Task: estimate the GGA-PBEsol result for Co4Cu5Ni (P4/mmm, #123).
Answer: volume per atom 10.9 Å³ per atom